Calculated properties

compound & space group & method & theoretical Eg [eV] \\
\hline
KNaCl2 & R-3m & HSE06 & 6.44 \\
Zr4HfN4 & I4/m & PBEsol & 0.00 \\